{"compound": "rhombohedral Na2Ca8O9", "space_group": "R-3m", "method": "DFT (r2SCAN)", "volumetric mass density [g/cc]": 3.25, "ΔE vs. competing phases [meV/atom]": 27, "atomisation energy per atom [eV atom⁻¹]": 5.23}